RPBE//r2SCAN+rVV10 gives the reaction Zr* + 4 F* + N2H4(g) → Zr vacancy + ZrF4(N2H4)(g) at a top Zr atom (originally bonded to 6 F) on β-ZrF4 (100) surface (1.54 nm² supercell) (remark: not checked against measurements) an overall reaction energy per atom removed of -0.01 eV.
RPBE at r2SCAN's lattice gives a Si dopant on a Ge site adjacent to a H interstitial defect (Si_{Ge}–H_{i}) in rutile GeO2 (charge +1, Cs symmetry, local vibrational mode: the highest of 4, mainly a stretch of O-H) (remark: rough, as the stretch pulls hard on its neighbours) a vibrational frequency in the harmonic approximation of 3171 1/cm.
transition-state theory on r2SCAN+rVV10 gives the reaction Cl* + SiMe3* → SiMe3Cl (ligand's removal by a reducing agent's fragment; following SiMe3Cl → SiMe3* + Cl*; the grafted Si is bonded to one Rh of the surface) on bare Rh(111) surface (0.99 nm² supercell) (remark: not checked against measurements; r2SCAN+rVV10's magnetism here may be an artefact; the products lie above the transition state) a lg(k/s⁻¹) at 100 °C of -10.9, a lg(k/s⁻¹) at 200 °C of -5.8, a lg(k/s⁻¹) at 300 °C of -2.6 and a lg(k/s⁻¹) at 400 °C of -0.3.
r2SCAN predicts that a near-interface interstitial O atom in the Al2O3-on-Al0.25Ga0.75N(0001) stack (5.4 Å into the Al0.25Ga0.75N from interface 2, the N face, (000-1), of Al0.25Ga0.75N against Al2O3, bonded to 2 Al + 2 Ga at charge +2, bonded to 2 Al + 1 N at charge 0, Fermi level at the VBM of Al0.25Ga0.75N, against O2 molecules) (remark: one site in one model; not checked against measurements) has a ΔH_f (q = 0) of 0.91 eV.